Computed values

optB88-vdW//rev-vdW-DF2 predicts that HCOOH* → HCO* + OH* on CO/Ru(0001) (CO precoverage = 9.8 nm⁻²) (in-plane cell area 1.02 nm²) (remark: the same calculation in rev-vdW-DF2 missed its lab check on clean surfaces' barriers; the barrier may be too high, as the path starts above the reactants' lowest state; any barrier to entering the layer is left out) has an E$_{TS}$ − E(gas-phase reactant) of -0.14 eV.
RPBE//rev-vdW-DF2 predicts that the reaction SiCl2I2* → SiClI2* + Cl* on Si/Ti-terminated C54-TiSi2(131) (axes a < b < c) (remark: it probably has a faster way to split) has an E$_{TS}$ − E(gas-phase reactant) of -0.99 eV.
rev-vdW-DF2 gives the reaction Cu(hfac)(vtms)* → Cu(CF3C(O)CC(CF3)O)(vtms)* + H* on Al-terminated θ-CuAl2(001) precovered with 15.9 Al per nm² (1.83 nm² cell, hfac: hexafluoroacetylacetonate, vtms: vinyltrimethylsilane, SiC5H12) (remark: this method missed its lab check on clean surfaces' barriers; the barrier may be far too high, as the path may not begin at the reactant's lowest pose) an E$_{TS}$ − E(gas-phase reactant) of -0.33 eV.
r²SCAN+rVV10//rev-vdW-DF2 predicts that the splitting of surface-bound CH$_{3}$OH into surface-bound CH$_{3}$O and one H adatom on Mo(110) with C6H5C2H5 preadsorbed at an areal density of 1.7 nm⁻² (1.75 nm² cell, PhEt: ethylbenzene) (remark: the same calculation in rev-vdW-DF2 missed its lab check on clean surfaces' barriers; the search may have missed a lower arrangement of the layer; any barrier to entering the layer is left out) has an E$_{TS}$ − E(gas-phase reactant) of -0.56 eV.